Simulation summary

Task: estimate the r²SCAN+rVV10 result for AlAsS4 (P-42c, #112).
Answer: mean Bader basin volume (Al) 5.2 Å³, mean Bader basin volume (As) 14.3 Å³ and mean Bader basin volume (S) 32.8 Å³